DFT results

| Compound | Symmetry | Theory | Remark | Bulk elastic modulus [GPa] |
|---|---|---|---|---|
| niobium vanadium carbide (NbVC) | C2/m | PET-OMAD-S (machine-learned potential) | doubtful: the cell is unstable against strain in DFT | 203 |
| Li2CuAs | Cmcm | PET-MAD-S 1.6 (machine-learned potential) | - | 42 |
| Co-Pt-Cu compound CoPt2Cu | I4/mmm | EAM (force field) | - | 215 |
| Y-Ir-Ni compound Y2IrNi | P21/m | PET-OMat-S (machine-learned potential) | - | 90 |